DFT results

[r²SCAN] Ti2MnCu (Fm-3m): shear modulus = 55 GPa, modulus of elasticity in tension = 149 GPa
[r²SCAN] Hf(CO3)2 (Pa-3, #205): total magnetic moment per atom = 0.00 Bohr magnetons per atom